crystal	symmetry	functional	remark	E_f [eV per atom]
Al3Ga3N5Sb	P3m1, No. 156	r²SCAN+rVV10	-	-1.01
Pd2CoTi3	P4/mmm, No. 123	HSE06	doubtful: it includes the strain energy of another functional's geometry	-0.53
CuNi2Mn	I4/mmm, No. 139	PBEsol	-	-0.02
Ca8PtIn2	C2/m	PBEsol	-	-0.41